{"formula": "KSnVO4 (potassium tin vanadium oxide)", "sg": "#63", "case": "start: r²SCAN", "xc": "G0W0 from r2SCAN", "minimum over k of Ec(k) − Ev(k) in r2SCAN-based G0W0 [eV]": 3.94, "r2SCAN-based G0W0 direct–fundamental gap difference [eV]": 0.07}
{"formula": "Ag2MgGeS4", "sg": "#82", "xc": "G0W0 from r2SCAN", "minimum over k of Ec(k) − Ev(k) in r2SCAN-based G0W0 [eV]": 2.60, "r2SCAN-based G0W0 direct–fundamental gap difference [eV]": 0.00}